Computed values

compound & case & method & remark & result \\
\hline
amorphous In-Zn oxide (In:Zn = 5:1) & In atom (bonded to 5 O and 1 H; to 6 O without the defect; 2.00 Å from the defect) at an O vacancy with one H 2.8 Å away (charge -1; as H on metal; the missing O was bonded to 2 In and 1 Zn; the metals nearest to the vacant site are In at 1.8 Å, Zn at 1.9 Å, In at 2.5 Å, Zn at 2.7 Å and In at 3.6 Å) & DFT (r2SCAN) & such values missed their lab check, which had only other elements; a learned potential made the glass; it may ionize in a larger cell; metals trap two of the electrons, and in HSE06 such forms are almost never as stable as charge +1; the sign means little, as η is near 1 & ¹¹⁵In C_Q -96 MHz; quadrupolar asymmetry parameter η$_{Q}$ 0.97 \\
amorphous indium-gallium oxide (1:1 In:Ga) & In atom (bonded to 5 O; 3.75 Å from the defect) at an O vacancy holding two H (charge +2; as one H on metal and a hydroxyl; the missing O was bonded to 2 In and 1 Ga; nearest metals Ga at 1.8 Å, In at 2.3 Å, In at 2.9 Å, In at 3.7 Å and Ga at 3.7 Å) & DFT (r2SCAN) & such values missed their lab check, which had only other elements; a learned potential made the glass & ¹¹⁵In C_Q 140 MHz; quadrupolar asymmetry parameter η$_{Q}$ 0.80 \\
amorphous In2O3 & In atom (bonded to 6 O; 3.89 Å from the defect) at interstitial H (charge -1; as H on metal; nearest metals In at 2.1 Å, In at 2.2 Å, In at 2.4 Å, In at 2.5 Å and In at 3.2 Å) & HSE06 on r2SCAN geometries & such values missed their lab check, which had only other elements; a learned potential made the glass; usually not the lowest form at this charge; includes a lasting rearrangement of the glass & ¹¹⁵In C_Q -114 MHz \\
amorphous In-Zn oxide (In:Zn = 1:2) & In atom (bonded to 5 O; 3.70 Å from the defect) at interstitial H (charge +1; as a hydroxyl; nearest metals Zn at 2.4 Å, Zn at 2.4 Å, Zn at 2.5 Å, Zn at 2.6 Å and In at 2.8 Å) & DFT (r2SCAN) & such values missed their lab check, which had only other elements; a learned potential made the glass & ¹¹⁵In C_Q -201 MHz; quadrupolar asymmetry parameter η$_{Q}$ 0.82 \\
amorphous In-Ga-Zn-O (In:Ga:Zn = 4:1:1) & In atom (bonded to 5 O; 3.91 Å from the defect) at interstitial H (charge +1; as a hydroxyl; nearest metals Ga at 2.7 Å, In at 2.7 Å, In at 2.8 Å, In at 2.9 Å and In at 3.0 Å) & DFT (r2SCAN) & such values missed their lab check, which had only other elements; a learned potential made the glass; includes a lasting rearrangement of the glass & ¹¹⁵In C_Q -360 MHz; quadrupolar asymmetry parameter η$_{Q}$ 0.54 \\
amorphous In-Ga-Zn-O (In:Ga:Zn = 10:1:1) & In atom (bonded to 6 O; 3.33 Å from the defect) at an O vacancy with one H 2.5 Å away (charge -1; as H on metal; the missing O was bonded to 3 In and 1 Ga; the metals nearest to the vacant site are Ga at 1.6 Å, In at 2.1 Å, In at 2.2 Å, In at 2.4 Å and In at 3.6 Å) & LAK on r2SCAN geometries & such values missed their lab check, which had only other elements; a learned potential made the glass; the structure isn't a minimum in HSE06; metals trap two of the electrons, and in HSE06 such forms are almost never as stable as charge +1 & ¹¹⁵In C_Q -378 MHz \\
amorphous indium-gallium oxide (3:1 In:Ga) & In atom (bonded to 5 O at 2.10 to 2.23 Å), defect-free, quenched sample 7 & HSE06 on r2SCAN geometries & such values missed their lab check, which had only other elements; a learned potential made the glass & ¹¹⁵In C_Q 195 MHz \\
amorphous In-Ga-Zn-O (In:Ga:Zn = 3:1:1) & In atom (bonded to 6 O; 3.48 Å from the defect) at an O vacancy holding one H (charge +1; as H on metal; the missing O was bonded to 2 In, 1 Ga and 1 Zn; nearest metals Ga at 1.8 Å, Zn at 2.3 Å, In at 2.6 Å, In at 2.9 Å and In at 3.1 Å) & LAK on r2SCAN geometries & such values missed their lab check, which had only other elements; a learned potential made the glass & ¹¹⁵In C_Q 295 MHz \\
amorphous In-Zn oxide (In:Zn = 2:1) & In atom (bonded to 5 O; to 6 O without the defect; 2.44 Å from the defect) at an O vacancy holding two H (charge 0; as two H on metals; the missing O was bonded to 3 In and 1 Zn; nearest metals In at 2.0 Å, In at 2.1 Å, In at 2.4 Å, Zn at 2.7 Å and In at 3.3 Å) & LAK on r2SCAN geometries & such values missed their lab check, which had only other elements; a learned potential made the glass & ¹¹⁵In C_Q 248 MHz \\
amorphous In-Ga-Zn-O (In:Ga:Zn = 2:1:3) & In atom (bonded to 5 O at 2.04 to 2.28 Å), defect-free, quenched sample 3 & DFT (r2SCAN) & such values missed their lab check, which had only other elements; a learned potential made the glass & ¹¹⁵In C_Q -216 MHz; quadrupolar asymmetry parameter η$_{Q}$ 0.87 \\
amorphous indium-gallium oxide (2:1 In:Ga) & In atom (bonded to 6 O; to 5 O without the defect; 3.98 Å from the defect) at interstitial H (charge -1; as H on metal; nearest metals In at 1.9 Å, In at 2.3 Å, Ga at 3.0 Å, Ga at 3.1 Å and In at 3.2 Å) & LAK on r2SCAN geometries & such values missed their lab check, which had only other elements; a learned potential made the glass; usually not the lowest form at this charge; the sign means little, as η is near 1 & ¹¹⁵In C_Q 119 MHz \\
amorphous indium-gallium oxide (1:5 In:Ga) & In atom (bonded to 6 O; 3.90 Å from the defect) at an O vacancy (charge 0; the missing O was bonded to 3 Ga; nearest metals Ga at 1.9 Å, Ga at 2.2 Å, Ga at 2.4 Å, Ga at 2.6 Å and Ga at 3.9 Å) & HSE06 on r2SCAN geometries & such values missed their lab check, which had only other elements; a learned potential made the glass; the sign means little, as η is near 1 & ¹¹⁵In C_Q 157 MHz \\
amorphous In-Ga-Zn-O (In:Ga:Zn = 3:2:1) & In atom (bonded to 6 O; 3.88 Å from the defect) at an O vacancy (charge +2; the missing O was bonded to 1 In and 2 Ga; nearest metals In at 2.3 Å, Ga at 2.3 Å, Ga at 2.4 Å, In at 2.9 Å and In at 3.4 Å) & LAK on r2SCAN geometries & such values missed their lab check, which had only other elements; a learned potential made the glass; includes a lasting rearrangement of the glass & ¹¹⁵In C_Q 177 MHz \\
amorphous In-Ga-Zn-O (In:Ga:Zn = 5:1:6) & In atom (bonded to 6 O; 3.97 Å from the defect) at interstitial H (charge -1; as H on metal; nearest metals Zn at 1.7 Å, Zn at 1.9 Å, In at 2.3 Å, Zn at 2.5 Å and Zn at 3.1 Å) & LAK on r2SCAN geometries & such values missed their lab check, which had only other elements; a learned potential made the glass; usually not the lowest form at this charge; includes a lasting rearrangement of the glass & ¹¹⁵In C_Q 151 MHz \\
amorphous In-Ga-Zn-O (In:Ga:Zn = 5:1:3) & In atom (with a share of the trapped electrons; neighbours O at 2.08, 2.10, 2.13 and 2.30 Å; nearest metal In at 2.94 Å; 3.59 Å from the defect) at interstitial H (charge -1; as a hydroxyl; nearest metals Zn at 2.3 Å, Zn at 2.4 Å, In at 2.5 Å, Zn at 2.7 Å and Ga at 2.8 Å) & HSE06 on r2SCAN geometries & such values missed their lab check, which had only other elements; a learned potential made the glass; the structure isn't a minimum in HSE06; it may ionize in a larger cell; metals trap two of the electrons, and in HSE06 such forms are almost never as stable as charge +1; includes a lasting rearrangement of the glass; the sign means little, as η is near 1 & ¹¹⁵In C_Q -77 MHz; quadrupolar asymmetry parameter η$_{Q}$ 0.96 \\
non-crystalline InGaZnO$_{4}$ formed by cooling at 3 kelvin per picosecond & In atom (bonded to 6 O; 3.57 Å from the defect) at an O vacancy (charge +2; the missing O was bonded to 2 Ga and 2 Zn; nearest metals Ga at 2.1 Å, Zn at 2.2 Å, Zn at 2.3 Å, Ga at 2.4 Å and In at 3.4 Å) & HSE06 on r2SCAN geometries & such values missed their lab check, which had only other elements; a learned potential made the glass; the sign means little, as η is near 1 & ¹¹⁵In C_Q 273 MHz \\